## LiAg3I4 (space group C2/m)
PBE results
heat of formation: -0.5 eV per atom